Calculated properties

Within r²SCAN+rVV10, tetragonal BiMnBaF (space group P4/nmm, tetragonal) is found to have an electrons per atom (filled shells, Ba 5p) of 6.0, a band centre from the valence band top (filled shells, Ba 5p) of -13.49 eV, an electrons per atom (filled shells, Mn 3d) of 5.5, a band centre from the valence band top (filled shells, Mn 3d) of -3.26 eV, an electrons per atom (filled shells, Bi 6s) of 1.8 and a band centre from the valence band top (filled shells, Bi 6s) of -10.58 eV.

Within r²SCAN+rVV10, hexagonal W3CrS8 (space group P-6m2, hexagonal) is found to have an electrons per atom (filled shells, Cr 3d) of 5.0, a band centre from the Fermi level (filled shells, Cr 3d) of -2.90 eV, an electrons per atom (filled shells, W 5d) of 4.9, an electrons per atom (filled shells, S 3p) of 4.3 and a band centre from the Fermi level (filled shells, S 3p) of -3.96 eV.

orthorhombic BiLa3O7 (space group Cmcm, orthorhombic) was studied in r2SCAN, where its electrons per atom (filled shells, Bi 6p) equals 1.1, its band centre from the valence band top (filled shells, Bi 6p) equals -3.90 eV, its electrons per atom (filled shells, O 2p) equals 4.8 and its band centre from the valence band top (filled shells, O 2p) equals -1.65 eV.

Within r2SCAN, TaFeNiPt (space group Pmmm) is found to have an electrons per atom (filled shells, Ta 5d) of 4.0, a band centre from the Fermi level (filled shells, Ta 5d) of -3.43 eV, an electrons per atom (filled shells, Fe 3d) of 6.8, a band centre from the Fermi level (filled shells, Fe 3d) of -2.62 eV, an electrons per atom (filled shells, Ni 3d) of 8.8 and a band centre from the Fermi level (filled shells, Ni 3d) of -2.31 eV.

Within r²SCAN+rVV10, triclinic C16H10Cl4O6Zn (space group P-1, triclinic) is found to have an electrons per atom (filled shells, O 2p) of 4.6, a band centre from the valence band top (filled shells, O 2p) of -5.06 eV, an electrons per atom (filled shells, Cl 3p) of 5.0 and a band centre from the valence band top (filled shells, Cl 3p) of -3.38 eV.

monoclinic HfKSe2F (space group P21/m, monoclinic) was studied in r²SCAN+rVV10, where its electrons per atom (filled shells, K 3p) equals 6.0, its band centre from the valence band top (filled shells, K 3p) equals -12.96 eV, its electrons per atom (filled shells, Hf 5d) equals 2.2, its band centre from the valence band top (filled shells, Hf 5d) equals -3.08 eV, its electrons per atom (filled shells, Se 4p) equals 4.7 and its band centre from the valence band top (filled shells, Se 4p) equals -1.85 eV.

Y6Mg23Au (space group Fm-3m) was studied in r2SCAN, where its electrons per atom (filled shells, Y 4d) equals 2.5, its band centre from the Fermi level (filled shells, Y 4d) equals -1.24 eV, its electrons per atom (filled shells, Au 5d) equals 9.5 and its band centre from the Fermi level (filled shells, Au 5d) equals -5.34 eV.

Within r²SCAN+rVV10, TlPuBr4 (space group C2/m) is found to have an electrons per atom (filled shells, Br 4p) of 5.3 and a band centre from the valence band top (filled shells, Br 4p) of -2.67 eV.

trigonal Mo2TeSe2S (space group P3m1, trigonal) was studied in r²SCAN+rVV10, where its electrons per atom (filled shells, Se 4p) equals 4.2, its band centre from the Fermi level (filled shells, Se 4p) equals -3.83 eV, its electrons per atom (filled shells, S 3p) equals 4.3 and its band centre from the Fermi level (filled shells, S 3p) equals -4.37 eV.

hexagonal Ga5InBa5 (space group P-6m2, hexagonal) was studied in r2SCAN, where its electrons per atom (filled shells, Ba 5p) equals 6.0, its band centre from the Fermi level (filled shells, Ba 5p) equals -14.34 eV, its electrons per atom (filled shells, In 5s) equals 1.6, its band centre from the Fermi level (filled shells, In 5s) equals -4.68 eV, its electrons per atom (filled shells, In 5p) equals 3.6 and its band centre from the Fermi level (filled shells, In 5p) equals -0.59 eV.

AgCuCd2F8 (space group P-1) was studied in r²SCAN+U, where its electrons per atom (filled shells, F 2p) equals 5.7 and its band centre from the valence band top (filled shells, F 2p) equals -3.07 eV.

monoclinic InCdF5 (space group C2/c, monoclinic) was studied in r2SCAN, where its electrons per atom (filled shells, Cd 4d) equals 9.9, its band centre from the valence band top (filled shells, Cd 4d) equals -4.58 eV, its electrons per atom (filled shells, In 5s) equals 0.4, its band centre from the valence band top (filled shells, In 5s) equals -4.58 eV, its electrons per atom (filled shells, In 5p) equals 0.5 and its band centre from the valence band top (filled shells, In 5p) equals -2.65 eV.

monoclinic WZn2O4 (space group C2/c, monoclinic) was studied in r²SCAN+U, where its electrons per atom (filled shells, Zn 3d) equals 10, its band centre from the valence band top (filled shells, Zn 3d) equals -6.20 eV, its electrons per atom (filled shells, W 5d) equals 3.0, its band centre from the valence band top (filled shells, W 5d) equals -6.44 eV, its electrons per atom (filled shells, O 2p) equals 5.0 and its band centre from the valence band top (filled shells, O 2p) equals -5.05 eV.

monoclinic Ca2SrF7 (space group Cm, monoclinic) was studied in r2SCAN, where its electrons per atom (filled shells, F 2p) equals 5.7 and its band centre from the valence band top (filled shells, F 2p) equals -1.28 eV.

Within r2SCAN, monoclinic Pt2Pd5La4 (space group P2/m, monoclinic) is found to have an electrons per atom (filled shells, Pt 5d) of 9.0 and a band centre from the Fermi level (filled shells, Pt 5d) of -3.29 eV.

Within r²SCAN+rVV10, Tl4Br3F2 (space group C2/m) is found to have an electrons per atom (filled shells, Tl 6s) of 1.8, a band centre from the Fermi level (filled shells, Tl 6s) of -3.45 eV, an electrons per atom (filled shells, Tl 6p) of 0.7, a band centre from the Fermi level (filled shells, Tl 6p) of -2.98 eV, an electrons per atom (filled shells, Br 4p) of 5.3 and a band centre from the Fermi level (filled shells, Br 4p) of -2.17 eV.

Within r2SCAN, monoclinic Mn2Hf3Si4 (space group C2/m, monoclinic) is found to have an electrons per atom (filled shells, Hf 5d) of 3.3, a band centre from the Fermi level (filled shells, Hf 5d) of -2.97 eV, an electrons per atom (filled shells, Mn 3d) of 5.9, a band centre from the Fermi level (filled shells, Mn 3d) of -2.49 eV, an electrons per atom (filled shells, Si 3p) of 3.0 and a band centre from the Fermi level (filled shells, Si 3p) of -4.09 eV.

monoclinic Sc3BrCl7 (space group Cm, monoclinic) was studied in r²SCAN+rVV10, where its electrons per atom (filled shells, Sc 3d) equals 1.4, its band centre from the Fermi level (filled shells, Sc 3d) equals -4.72 eV, its electrons per atom (filled shells, Br 4p) equals 5.3, its band centre from the Fermi level (filled shells, Br 4p) equals -5.46 eV, its electrons per atom (filled shells, Cl 3p) equals 5.4 and its band centre from the Fermi level (filled shells, Cl 3p) equals -5.25 eV.

Within r2SCAN, tetragonal Fe5GeB2 (space group I4/mcm, tetragonal) is found to have an electrons per atom (filled shells, Fe 3d) of 6.8, a band centre from the Fermi level (filled shells, Fe 3d) of -3.07 eV, an electrons per atom (filled shells, Ge 4s) of 1.4, a band centre from the Fermi level (filled shells, Ge 4s) of -10.34 eV, an electrons per atom (filled shells, Ge 4p) of 3.3 and a band centre from the Fermi level (filled shells, Ge 4p) of -4.67 eV.

Within r2SCAN, hexagonal In3Ag2CuLa3 (space group P-62m, hexagonal) is found to have an electrons per atom (filled shells, Ag 4d) of 9.7, a band centre from the Fermi level (filled shells, Ag 4d) of -5.43 eV, an electrons per atom (filled shells, In 5s) of 1.2, a band centre from the Fermi level (filled shells, In 5s) of -5.56 eV, an electrons per atom (filled shells, In 5p) of 2.3 and a band centre from the Fermi level (filled shells, In 5p) of -2.13 eV.

Ni4FeS4 (space group I-42m) was studied in r2SCAN, where its electrons per atom (filled shells, Ni 3d) equals 8.8, its band centre from the Fermi level (filled shells, Ni 3d) equals -2.02 eV, its electrons per atom (filled shells, Fe 3d) equals 6.7, its band centre from the Fermi level (filled shells, Fe 3d) equals -3.20 eV, its electrons per atom (filled shells, S 3p) equals 4.7 and its band centre from the Fermi level (filled shells, S 3p) equals -5.26 eV.

Within r2SCAN, hexagonal AgCm3SnS7 (space group P63, hexagonal) is found to have an electrons per atom (filled shells, Ag 4d) of 9.8, a band centre from the valence band top (filled shells, Ag 4d) of -3.69 eV, an electrons per atom (filled shells, Cm 6d) of 1.8, an electrons per atom (filled shells, Cm 5f) of 7.1, a band centre from the valence band top (filled shells, Cm 5f) of -2.68 eV and an electrons per atom (filled shells, Sn 5s) of 1.2.

Within r2SCAN, orthorhombic PtPdCa (space group Imma, orthorhombic) is found to have an electrons per atom (filled shells, Pd 4d) of 9.5, a band centre from the Fermi level (filled shells, Pd 4d) of -3.03 eV, an electrons per atom (filled shells, Pt 5d) of 9.2 and a band centre from the Fermi level (filled shells, Pt 5d) of -3.21 eV.

monoclinic AuAgPt (space group C2/m, monoclinic) was studied in r2SCAN, where its electrons per atom (filled shells, Pt 5d) equals 9.2, its band centre from the Fermi level (filled shells, Pt 5d) equals -2.53 eV, its electrons per atom (filled shells, Ag 4d) equals 9.8, its band centre from the Fermi level (filled shells, Ag 4d) equals -4.44 eV, its electrons per atom (filled shells, Au 5d) equals 9.7 and its band centre from the Fermi level (filled shells, Au 5d) equals -4.27 eV.